Formula & Space group & System & Functional & Remark & Result \\
\hline
MgZnSe2 & P-4m2 & Er on Zn's site, an ordered alloy & DD-RSH-CAM & the carriers may be the host's own; a further charge may be stable; this method missed its lab check & highest stable defect charge state 1 e \\
zincblende indium(III) phosphide & - & P_{In}–P_{In} center, charge 0, C1 symmetry, local vibrational mode: the 8th highest of 15 found about its light atoms, mostly of atoms other than the defect's P and P, in a phonon gap & r2SCAN & further local modes may be missing & proportion of the vibrational mode's kinetic energy localised on one phosphorus atom 2.22 Å from the defect's phosphorus 0.61; proportion of the vibrational mode's kinetic energy localised on one phosphorus atom 2.19 Å from the defect's phosphorus 0.11; fraction of the mode's kinetic energy on a nearby In atom 0.07; proportion of the vibrational mode's kinetic energy localised on one phosphorus atom 2.29 Å from the defect's phosphorus 0.03; fraction of the mode's kinetic energy on the defect P whose nearest-P distance is the shorter 0.02 \\
clean (001)-oriented monoclinic HfO₂ surface & - & surface O atom (bonded to Hf, and to O of the adsorbate; 0.1 Å below the adsorbate-free surface's top heavy atom) beside intact adsorbed RuO4, coverage 0.95 × 10¹⁴ cm⁻² & r2SCAN on r2SCAN+rVV10 geometries & the surface is metastable, as it has a lower form; a bond of the surface opens & initial-state Bader charge of O (no core hole) -0.60 e \\
substitutional H at a lattice site 2.0 Å below the ferromagnetic Ni(111) surface & - & H relaxed to one side of the vacancy, including the energy of vacancy formation & RPBE on rescaled rev-vdW-DF2 geometries & the same calculation in rev-vdW-DF2 missed its lab check on pure metals & defect formation energy of substitutional H at Ni site, referenced to gaseous ½ H₂ and ferromagnetic elemental Ni 1.22 eV; segregation energy ΔE_seg referenced to a like site 4.0 Å beneath the surface (negative values favour this site) -0.20 eV \\
CH₃N(CH₂)CH₃* → CH₃N(CH₂)CH₂* + H*, Al/Cu-terminated θ-CuAl₂(101) & - & - & RPBE//rev-vdW-DF2 & not checked against measurements & ΔrE for separately adsorbed species 0.52 eV \\
hydroxylated wurtzite ZnO(0001), with 5.6 bridging OH per nm² & - & C atom (in C10H14InO4; bonded to O and 2 C; one of 4 alike) of the adsorbed product of the step O-H* + In(acac)3 → O-In(acac)2* + Hacac, coverage 0.92 per nm² & r2SCAN on r2SCAN+rVV10 geometries & the slab has an unscreened polarization field; the product may have lower forms; less sure, as electrons probably drifted into a level that the hole pulls down & Bader charge on C in the core-hole state, including the charge of the hole -0.36 e; increase in the adsorbate's Bader electron population with the core hole (an overestimate of the charge transfer) 0.25 \\
clean GaN(0001)-2×2 with Ga adatoms & - & reaction SiH2Cl2(g) → SiH2Cl* + Cl* (dissociative adsorption; SiH2Cl goes to the Ga adatom and Cl to the Ga rest atom) at an adatom and the nearest rest atom (bare Ga and bare Ga), 1.05 nm² cell & HSE06-D3(BJ)//r2SCAN+rVV10 & r2SCAN+rVV10 missed its lab check on barriers & activation barrier from the adsorbed state 0.05 eV; transition-state energy relative to the separated reactants -0.79 eV; overall activation energy, largest rise from any state to a later one 0.05 eV \\
Ti2N & P42/mnm & Cl trapped at a vacancy of N, Cl next to 6 Ti & r2SCAN & - & ħω_min of the three Cl normal modes (frozen host) 45 meV; second-lowest of the three local vibrational mode energies of Cl (host atoms fixed) 50 meV; ħω_max of the three Cl modes (fixed host) 52 meV \\